Q: What does r2SCAN+rVV10 give for cubic Er₄PdHg [F4̄3m, cubic]?
A: The elongation of the Wulff shape is 1, the flatness of the minimum-surface-energy crystal shape is 1, the ⟨γ⟩_Wulff is 1.42 J m⁻², the E_form (5 nm NP) is -0.325 eV atom⁻¹, the sphericity of the equilibrium crystal shape is 0.98 and the proportion of the equilibrium crystal habit covered by {100} faces is 2.3 %.

Task: estimate the r2SCAN+rVV10 result for perite (PbBiO₂Cl).
Answer: elongation of the Wulff shape 1.25, flatness of the minimum-surface-energy crystal shape 1.29, percentage of total facet area from the dominant form in the equilibrium morphology 24 %, ⟨γ⟩_Wulff 0.59 J m⁻², E_form (5 nm NP) -1.403 eV atom⁻¹ and sphericity of the equilibrium crystal shape 0.94

Task: estimate the r2SCAN+rVV10 result for CuCd2GaSe4 [I-42m].
Answer: elongation of the Wulff shape 1.07, flatness of the minimum-surface-energy crystal shape 1, percentage of total facet area from the dominant form in the equilibrium morphology 54 %, ⟨γ⟩_Wulff 0.52 J m⁻², E_form (5 nm NP) -0.518 eV atom⁻¹ and sphericity of the equilibrium crystal shape 0.93

Task: estimate the r²SCAN result for orthorhombic GdGa [Cmcm, orthorhombic].
Answer: elongation of the Wulff shape 1.04, flatness of the minimum-surface-energy crystal shape 1.25, percentage of total facet area from the dominant form in the equilibrium morphology 47 %, ⟨γ⟩_Wulff 1.039 J m⁻², E_form (5 nm NP) -0.493 eV atom⁻¹ and sphericity of the equilibrium crystal shape 0.90